Q: What does r2SCAN+rVV10 give for the band of the Si-F stretch of F bonded to Si (mixed with the Si-N stretch of NH bonded to two Si; motion of the slab's own bonds; the higher in wavenumber of 2 such; 2 modes per cell) on amorphous Si3N4 with 4.3 F and 4.3 NH per nm² (in-plane cell area of 1.2 nm²) (remark: such values missed their lab check in r2SCAN+rVV10; one small patch, and a learned potential made the glass)?
A: The harmonic wavenumber (intensity-weighted mean) is 935 cm-1 and the harmonic wavenumber with D in place of H is 904 cm-1.

Task: estimate the GGA-PBEsol result for the band of the torsion of CH3 bonded to C (mixed with the Hf-N stretch of N bonded to two C and Hf; torsion of CH3 bonded to N; one mode per cell) at the reacting site after the step Si-H* + Hf(NEtMe)4 → Si-Hf(NEtMe)3* + HNEtMe on H-terminated Si(111) (one H per surface Si atom) (in-plane cell area of 1.2 nm²) (remark: the product may have lower forms).
Answer: harmonic wavenumber 287 cm-1

Task: estimate the r2SCAN+rVV10 result for the band of the Si-O stretch of OH bonded to Si (mixed with the motion of the slab's own bonds; the lower in wavenumber of 2 such; one mode per cell) at the reacting site before the step O-SiHCl2* + H2O → O-SiHCl(OH)* + HCl (earlier: SiHCl3 binds at O-H and loses Cl as HCl) on amorphous SiO₂ with 4.1 OH/nm² (in-plane cell area of 1.5 nm²) (remark: such values missed their lab check in r2SCAN+rVV10; one small patch, and a learned potential made the glass).
Answer: harmonic wavenumber 942 cm-1 and harmonic wavenumber with D in place of H 938 cm-1

Task: estimate the HSE06 at r2SCAN's lattice result for an Al–Si defect pair (AlHf–SiHf) in baddeleyite-type HfO₂ (charge -1, C1 symmetry, local vibrational mode: the highest of 3) (remark: its lab check passed, but had no case like this).
Answer: harmonic wavenumber 907 cm-1

Task: estimate the r²SCAN result for a C–Cl defect pair (CSi–ClC) in 4H-SiC (4H polytype, charge +3, Cs symmetry, local vibrational mode: the 4th highest of 4, mostly of atoms other than the defect's C, in a phonon gap) (remark: its lab check passed, but had no case like this).
Answer: harmonic wavenumber 648 cm-1